First-principles data

crystal  space group  case  theory  remark  As 3d BE shift referenced to the arsenic-on-silicon defect with charge +1 [eV]  initial-state contribution to the As 3d core-level shift relative to substitutional As on the Si site in charge state +1 [eV]  core-hole screening contribution to the As 3d binding-energy shift with respect to substitutional As_Si with charge +1 [eV]
4H-SiC  P6_3mc  As(Si)-O(C) associate, 4H polytype, charge +1, on the C site with 4 Si at 1.88 to 1.90 Å and the Si site with 4 C at 1.88 to 1.89 Å, atom: As with 3 C at 1.95 to 1.97 Å, part of the defect  r2SCAN ΔSCF  such values missed their lab check  -1.65  -1.71  0.06